Relaxed structures from a DFT study of interstitial F at the As core of the Lomer edge dislocation in GaAs (F-43m)

They can include metastable forms and reference structures, such as a clean host or a free molecule. Learned potentials proposed many of the starting structures, and made any amorphous part.

The defect in the dipole's cell (As280FGa280, charge -1), relaxed in r2SCAN:
561
Lattice="19.9079 -20.1493 -2.0116 19.9108 20.1493 1.9971 0 0 16.0337" pbc="T T T"
Ga 19.961 -17.993 -0.001
As 22.056 -16.559 -0.009
As 18.112 -16.472 -0.017
Ga 24.433 -12.285 -0.011
Ga 20.447 -12.241 -0.01
Ga 16.547 -12.143 -0.005
Ga 12.632 -11.98 -0.005
As 26.511 -10.889 -0.012
As 18.532 -10.752 -0.007
As 22.458 -10.807 -0.011
As 10.615 -10.674 -0.004
As 14.639 -10.678 -0.006
Ga 8.63 -6.675 -0.003
Ga 12.596 -6.675 -0.005
Ga 16.496 -6.564 -0.006
Ga 20.367 -6.475 -0.008
Ga 24.377 -6.472 -0.012
Ga 28.462 -6.397 -0.024
Ga 32.569 -6.382 -0.015
As 10.612 -5.363 -0.004
As 6.724 -5.224 -0.003
As 14.501 -5.224 -0.005
As 18.353 -5.037 -0.007
As 22.317 -5.028 -0.008
As 26.352 -4.985 -0.012
As 34.69 -4.981 -0.011
As 30.5 -4.89 -0.018
Ga 9.396 -1.238 -0.004
Ga 11.83 -1.238 -0.004
Ga 5.547 -0.822 -0.001
Ga 15.677 -0.822 -0.006
Ga 1.53 -0.738 0.003
Ga 19.692 -0.742 -0.007
Ga 23.73 -0.7 -0.007
Ga 37.303 -0.694 -0.005
Ga 27.806 -0.626 -0.014
Ga 33.246 -0.612 -0.018
As 32.778 -2.124 1.888
As 19.566 -19.394 1.997
Ga 18.314 -15.076 1.997
Ga 22.265 -15.137 1.996
As 20.345 -13.655 1.996
As 24.352 -13.735 1.995
As 16.478 -13.52 1.998
Ga 18.531 -9.36 1.997
Ga 22.457 -9.363 1.995
Ga 26.499 -9.399 1.992
Ga 10.614 -9.333 2
Ga 14.626 -9.334 1.998
As 8.604 -8.017 2.001
As 12.623 -8.017 1.999
As 16.577 -7.933 1.998
As 20.47 -7.899 1.996
As 24.465 -7.929 1.995
As 28.504 -7.887 1.989
Ga 10.612 -4.03 2
Ga 6.84 -3.862 2.001
Ga 14.384 -3.863 1.999
Ga 18.157 -3.624 1.997
Ga 22.126 -3.594 1.997
Ga 26.206 -3.522 1.988
Ga 34.837 -3.521 1.996
Ga 30.488 -3.382 1.992
As 8.788 -2.512 2
As 12.437 -2.514 2
As 5.116 -2.214 2.003
As 16.107 -2.214 1.998
As 20.044 -2.148 1.997
As 24.05 -2.117 1.998
As 36.98 -2.097 2.01
As 28.202 -2.049 1.964
Ga 8.185 1.91 2.002
Ga 13.049 1.91 1.999
Ga 4.06 2.101 2.004
Ga 17.18 2.098 1.997
Ga 21.194 2.146 1.998
Ga 25.134 2.197 2.017
Ga 28.793 2.693 1.993
Ga 32.297 2.664 1.983
As 10.618 3.105 2
As 6.246 3.469 2.002
As 14.993 3.465 1.999
As 19.098 3.583 1.998
As 23.072 3.636 1.997
As 26.767 3.936 1.99
As 34.313 3.929 1.987
As 30.552 4.263 1.995
Ga 8.601 7.716 2
Ga 12.634 7.716 1.999
Ga 16.71 7.864 1.998
Ga 20.701 7.899 1.997
Ga 24.596 8.007 1.995
Ga 28.514 8.165 1.995
As 10.617 9.238 1.999
As 14.631 9.261 1.999
As 18.687 9.336 1.998
As 22.609 9.396 1.996
As 26.505 9.467 1.995
Ga 24.64 13.586 1.995
Ga 16.759 13.68 1.997
Ga 20.765 13.679 1.999
As 18.815 15.128 2.003
As 22.782 15.112 1.997
Ga 35.996 2.227 2.07
Ga 19.961 -17.993 3.994
As 22.057 -16.559 4.001
As 18.112 -16.472 4.01
Ga 24.434 -12.283 4
Ga 20.447 -12.241 4.003
Ga 16.547 -12.143 4.001
Ga 12.632 -11.98 4.003
As 26.511 -10.887 3.999
As 18.533 -10.752 4.002
As 22.459 -10.806 4.001
As 10.615 -10.674 4.004
As 14.639 -10.678 4.003
Ga 8.629 -6.675 4.005
Ga 12.595 -6.675 4.003
Ga 16.496 -6.564 4.002
Ga 20.368 -6.475 4
Ga 24.382 -6.466 3.999
Ga 28.469 -6.394 3.998
Ga 32.559 -6.389 3.997
As 10.612 -5.363 4.004
As 6.724 -5.224 4.005
As 14.501 -5.224 4.003
As 18.353 -5.037 4.001
As 22.317 -5.028 4
As 26.356 -4.976 3.998
As 34.678 -4.98 3.996
As 30.507 -4.888 3.997
F 30.541 -1.628 3.995
Ga 9.398 -1.238 4.004
Ga 11.832 -1.239 4.004
Ga 32.334 -1.014 3.996
Ga 5.554 -0.821 4.007
Ga 15.677 -0.821 4.002
Ga 1.542 -0.731 4.008
Ga 19.693 -0.74 4.001
Ga 23.746 -0.685 4
Ga 27.949 -0.663 3.998
Ga 37.266 -0.607 3.995
As 7.752 0.53 4.006
As 13.48 0.529 4.003
As 3.685 0.699 4.008
As 17.553 0.694 4.001
As 21.588 0.744 4
As 25.657 0.803 4
As 35.387 0.881 3.994
As 31.782 1.344 3.997
As 29.287 1.38 3.998
Ga 10.618 4.632 4.004
Ga 6.407 4.911 4.006
Ga 14.831 4.909 4.003
Ga 18.885 5.007 4.001
Ga 22.851 5.051 4
Ga 26.682 5.303 3.998
Ga 34.372 5.297 3.996
Ga 30.536 5.568 3.997
As 8.585 6.212 4.005
As 12.653 6.211 4.004
As 16.795 6.41 4.003
As 20.814 6.476 4.001
As 24.666 6.63 3.999
As 28.524 6.829 3.998
As 32.54 6.838 3.996
Ga 10.614 10.744 4.003
Ga 14.639 10.754 4.002
Ga 18.683 10.783 4.003
Ga 22.608 10.791 4
Ga 26.514 10.814 3.999
As 16.674 12.219 4.003
As 24.562 12.216 3.999
As 12.628 12.266 4.001
As 20.667 12.251 4.001
Ga 22.973 16.527 4.001
Ga 18.993 16.57 4.008
As 21.087 18.005 4.004
Ga 35.996 2.227 5.918
As 19.547 -19.399 5.998
Ga 18.308 -15.078 6.012
Ga 22.262 -15.139 6.005
As 20.341 -13.658 6.011
As 24.349 -13.736 6.004
As 16.48 -13.515 6.009
Ga 18.53 -9.36 6.006
Ga 22.457 -9.363 6.005
Ga 26.499 -9.399 6.005
Ga 10.614 -9.332 6.008
Ga 14.626 -9.333 6.007
As 8.604 -8.017 6.009
As 12.622 -8.016 6.008
As 16.577 -7.932 6.007
As 20.47 -7.899 6.005
As 24.465 -7.929 6.004
As 28.504 -7.887 6.006
Ga 10.612 -4.03 6.008
Ga 6.84 -3.862 6.009
Ga 14.384 -3.863 6.008
Ga 18.157 -3.624 6.005
Ga 22.127 -3.594 6.003
Ga 26.206 -3.521 6.008
Ga 34.837 -3.521 5.997
Ga 30.488 -3.382 6.004
As 8.788 -2.512 6.008
As 12.437 -2.514 6.009
As 5.116 -2.214 6.01
As 16.107 -2.213 6.006
As 20.044 -2.148 6.005
As 24.05 -2.117 6.001
As 36.98 -2.096 5.979
As 28.202 -2.049 6.032
Ga 8.185 1.91 6.01
Ga 13.049 1.91 6.007
Ga 4.061 2.102 6.012
Ga 17.18 2.098 6.005
Ga 21.194 2.146 6.002
Ga 25.134 2.197 5.983
Ga 28.793 2.693 6.003
Ga 32.297 2.664 6.01
As 10.618 3.106 6.009
As 6.247 3.469 6.011
As 14.992 3.466 6.007
As 19.098 3.583 6.006
As 23.072 3.636 6.004
As 26.767 3.935 6.006
As 34.313 3.929 6.005
As 30.552 4.263 5.999
Ga 8.601 7.717 6.01
Ga 12.633 7.717 6.008
Ga 16.709 7.865 6.007
Ga 20.701 7.899 6.005
Ga 24.595 8.007 6.003
Ga 28.514 8.165 6.001
As 10.616 9.24 6.009
As 14.63 9.263 6.008
As 18.687 9.336 6.007
As 22.609 9.396 6.004
As 26.505 9.467 6.002
Ga 24.64 13.586 6.003
Ga 16.754 13.685 6.007
Ga 20.764 13.678 6.005
As 18.815 15.126 6.006
As 22.781 15.112 6.005
As 32.778 -2.124 6.105
Ga 19.942 -18.004 8.005
As 22.039 -16.565 8.007
As 18.07 -16.508 8.006
Ga 24.431 -12.285 8.009
Ga 20.445 -12.243 8.014
Ga 16.545 -12.14 8.011
Ga 12.631 -11.979 8.013
As 26.509 -10.889 8.008
As 18.532 -10.752 8.012
As 22.457 -10.808 8.01
As 10.614 -10.674 8.013
As 14.637 -10.677 8.012
Ga 8.629 -6.675 8.013
Ga 12.595 -6.674 8.011
Ga 16.496 -6.563 8.011
Ga 20.367 -6.474 8.009
Ga 24.377 -6.471 8.009
Ga 28.462 -6.397 8.019
Ga 32.57 -6.382 8.008
As 10.612 -5.362 8.012
As 6.724 -5.224 8.013
As 14.501 -5.224 8.012
As 18.353 -5.036 8.009
As 22.317 -5.027 8.007
As 26.352 -4.984 8.009
As 34.69 -4.981 8.004
As 30.5 -4.89 8.012
Ga 9.396 -1.238 8.012
Ga 11.83 -1.238 8.013
Ga 5.547 -0.822 8.014
Ga 15.677 -0.822 8.01
Ga 1.53 -0.738 8.013
Ga 19.692 -0.742 8.009
Ga 23.73 -0.699 8.006
Ga 37.303 -0.694 7.995
Ga 27.806 -0.626 8.01
Ga 33.246 -0.612 8.011
As 7.747 0.528 8.014
As 13.479 0.529 8.011
As 3.674 0.696 8.014
As 17.553 0.694 8.009
As 21.586 0.745 8.008
As 25.619 0.821 8.005
As 35.436 0.848 7.965
As 29.278 1.338 8.001
As 31.768 1.338 8.009
Ga 10.617 4.632 8.013
Ga 6.404 4.91 8.015
Ga 14.831 4.908 8.011
Ga 18.885 5.007 8.009
Ga 22.852 5.051 8.007
Ga 26.678 5.306 8.008
Ga 34.377 5.305 7.999
Ga 30.536 5.57 7.999
As 8.583 6.212 8.014
As 12.652 6.211 8.012
As 16.795 6.41 8.011
As 20.814 6.475 8.009
As 24.664 6.632 8.009
As 28.522 6.829 8.004
As 32.54 6.838 8.006
Ga 10.614 10.744 8.015
Ga 14.639 10.754 8.013
Ga 18.683 10.783 8.01
Ga 22.608 10.791 8.008
Ga 26.514 10.814 8.006
As 16.674 12.219 8.011
As 24.562 12.215 8.007
As 12.628 12.266 8.015
As 20.667 12.251 8.009
Ga 22.973 16.527 8.008
Ga 18.993 16.57 8.004
As 21.087 18.005 8.006
As 19.547 -19.402 10.014
Ga 18.288 -15.099 10.013
Ga 22.253 -15.144 10.012
As 20.326 -13.671 10.013
As 24.342 -13.741 10.011
As 16.475 -13.518 10.015
Ga 18.53 -9.358 10.014
Ga 22.456 -9.363 10.013
Ga 26.497 -9.403 10.015
Ga 10.613 -9.332 10.017
Ga 14.625 -9.331 10.015
As 8.604 -8.017 10.018
As 12.621 -8.015 10.016
As 16.577 -7.931 10.015
As 20.47 -7.898 10.013
As 24.464 -7.931 10.013
As 28.504 -7.893 10.017
Ga 10.613 -4.03 10.017
Ga 6.841 -3.863 10.018
Ga 14.385 -3.863 10.016
Ga 18.16 -3.624 10.013
Ga 22.132 -3.596 10.012
Ga 26.223 -3.524 10.009
Ga 34.828 -3.523 10.007
Ga 30.524 -3.38 10.001
As 8.789 -2.513 10.017
As 12.437 -2.513 10.017
As 5.116 -2.214 10.019
As 16.109 -2.214 10.014
As 20.049 -2.148 10.013
As 24.06 -2.119 10.012
As 36.985 -2.114 10.004
As 28.223 -2.027 10.012
As 32.83 -2.025 10.009
Ga 8.179 1.908 10.018
Ga 13.048 1.909 10.015
Ga 4.048 2.098 10.019
Ga 17.18 2.098 10.013
Ga 21.193 2.144 10.012
Ga 25.129 2.204 10.011
Ga 35.919 2.199 9.991
Ga 28.794 2.676 10.006
Ga 32.262 2.68 10.01
As 10.615 3.104 10.017
As 6.237 3.466 10.018
As 14.992 3.465 10.015
As 19.098 3.583 10.014
As 23.068 3.637 10.013
As 26.771 3.93 10.011
As 34.283 3.934 10.007
As 30.526 4.275 10.008
Ga 8.6 7.715 10.019
Ga 12.633 7.716 10.017
Ga 16.71 7.864 10.015
Ga 20.701 7.899 10.013
Ga 24.595 8.008 10.013
Ga 28.513 8.165 10.008
As 10.616 9.238 10.018
As 14.63 9.261 10.016
As 18.687 9.336 10.014
As 22.608 9.397 10.013
As 26.505 9.467 10.011
Ga 24.64 13.585 10.011
Ga 16.759 13.68 10.018
Ga 20.765 13.679 10.012
As 18.815 15.129 10.009
As 22.782 15.112 10.012
Ga 19.942 -18.004 12.022
As 22.039 -16.565 12.017
As 18.07 -16.508 12.02
Ga 24.429 -12.289 12.014
Ga 20.444 -12.244 12.013
Ga 16.544 -12.14 12.018
Ga 12.63 -11.979 12.019
As 26.507 -10.895 12.014
As 18.532 -10.752 12.017
As 22.455 -10.81 12.013
As 10.614 -10.674 12.021
As 14.637 -10.677 12.018
Ga 8.63 -6.675 12.022
Ga 12.596 -6.674 12.02
Ga 16.497 -6.563 12.019
Ga 20.369 -6.475 12.017
Ga 24.38 -6.47 12.015
Ga 28.468 -6.386 12.015
Ga 32.58 -6.385 12.013
As 10.612 -5.362 12.021
As 6.724 -5.224 12.022
As 14.502 -5.224 12.02
As 18.354 -5.036 12.018
As 22.319 -5.027 12.017
As 26.358 -4.978 12.015
As 34.69 -4.979 12.013
As 30.524 -4.862 12.014
Ga 9.395 -1.238 12.021
Ga 11.83 -1.238 12.021
Ga 5.546 -0.822 12.023
Ga 15.677 -0.822 12.019
Ga 1.531 -0.742 12.024
Ga 19.693 -0.743 12.018
Ga 23.731 -0.7 12.016
Ga 37.313 -0.698 12.011
Ga 27.823 -0.627 12.015
Ga 33.235 -0.627 12.013
As 7.746 0.528 12.023
As 13.48 0.528 12.019
As 3.671 0.695 12.024
As 17.554 0.694 12.018
As 21.587 0.744 12.017
As 25.624 0.817 12.017
As 35.425 0.824 12.011
As 29.283 1.342 12.015
As 31.771 1.34 12.014
Ga 10.616 4.63 12.021
Ga 6.4 4.908 12.023
Ga 14.831 4.907 12.019
Ga 18.885 5.006 12.018
Ga 22.85 5.052 12.017
Ga 26.681 5.302 12.015
Ga 34.373 5.302 12.013
Ga 30.527 5.573 12.014
As 8.58 6.209 12.021
As 12.651 6.209 12.02
As 16.795 6.409 12.019
As 20.813 6.476 12.018
As 24.665 6.629 12.016
As 28.517 6.835 12.015
As 32.535 6.835 12.013
Ga 10.616 10.741 12.023
Ga 14.641 10.751 12.021
Ga 18.686 10.781 12.019
Ga 22.607 10.792 12.016
Ga 26.515 10.813 12.016
As 16.677 12.216 12.02
As 24.563 12.215 12.016
As 12.63 12.265 12.022
As 20.666 12.253 12.017
Ga 22.975 16.526 12.017
Ga 19.003 16.557 12.016
As 21.088 18.003 12.015
As 19.547 -19.399 14.029
Ga 18.308 -15.079 14.015
Ga 22.261 -15.14 14.02
As 20.34 -13.659 14.016
As 24.348 -13.738 14.019
As 16.48 -13.515 14.021
Ga 18.53 -9.36 14.022
Ga 22.455 -9.366 14.018
Ga 26.496 -9.404 14.014
Ga 10.614 -9.332 14.025
Ga 14.626 -9.333 14.023
As 8.604 -8.017 14.026
As 12.622 -8.016 14.024
As 16.577 -7.932 14.023
As 20.47 -7.899 14.021
As 24.463 -7.932 14.017
As 28.504 -7.893 14.011
Ga 10.613 -4.03 14.026
Ga 6.841 -3.862 14.026
Ga 14.385 -3.863 14.025
Ga 18.16 -3.624 14.022
Ga 22.132 -3.596 14.022
Ga 26.223 -3.525 14.021
Ga 34.828 -3.523 14.019
Ga 30.524 -3.38 14.027
As 8.789 -2.512 14.025
As 12.437 -2.513 14.026
As 5.116 -2.214 14.028
As 16.109 -2.214 14.023
As 20.049 -2.148 14.022
As 24.06 -2.119 14.021
As 36.985 -2.114 14.019
As 28.223 -2.027 14.018
As 32.83 -2.025 14.017
Ga 8.179 1.908 14.027
Ga 13.048 1.909 14.024
Ga 4.048 2.098 14.029
Ga 17.18 2.097 14.022
Ga 21.193 2.144 14.022
Ga 25.129 2.204 14.023
Ga 35.919 2.199 14.031
Ga 28.794 2.676 14.023
Ga 32.262 2.679 14.017
As 10.615 3.104 14.025
As 6.237 3.466 14.027
As 14.992 3.465 14.024
As 19.098 3.583 14.023
As 23.068 3.637 14.022
As 26.771 3.93 14.019
As 34.283 3.934 14.019
As 30.526 4.275 14.02
Ga 8.6 7.713 14.025
Ga 12.634 7.714 14.025
Ga 16.711 7.863 14.023
Ga 20.702 7.898 14.022
Ga 24.594 8.008 14.019
Ga 28.513 8.165 14.022
As 10.617 9.235 14.025
As 14.631 9.259 14.024
As 18.689 9.334 14.023
As 22.608 9.398 14.02
As 26.505 9.467 14.021
Ga 24.641 13.586 14.02
Ga 16.761 13.679 14.024
Ga 20.768 13.676 14.022
As 18.818 15.125 14.023
As 22.783 15.112 14.021
As 7.747 0.528 16.032
As 13.479 0.528 16.028
As 3.674 0.696 16.035
As 17.553 0.694 16.026
As 21.586 0.745 16.027
As 25.619 0.821 16.029
As 29.278 1.338 16.028
As 31.768 1.338 16.018
Ga 10.618 4.63 16.029
Ga 6.404 4.909 16.03
Ga 14.831 4.908 16.028
Ga 18.885 5.007 16.027
Ga 22.852 5.051 16.028
Ga 26.678 5.306 16.022
Ga 34.377 5.305 16.026
Ga 30.536 5.57 16.029
As 8.583 6.21 16.03
As 12.652 6.21 16.029
As 16.796 6.409 16.028
As 20.814 6.475 16.027
As 24.664 6.632 16.023
As 28.522 6.83 16.026
As 32.54 6.838 16.02
Ga 10.616 10.741 16.028
Ga 14.641 10.751 16.027
Ga 18.686 10.781 16.027
Ga 22.608 10.791 16.025
Ga 26.514 10.814 16.025
As 16.677 12.216 16.027
As 24.562 12.216 16.024
As 12.63 12.265 16.028
As 20.667 12.252 16.027
Ga 22.975 16.526 16.026
Ga 19.003 16.557 16.029
As 21.088 18.003 16.028
As 35.436 0.848 16.057
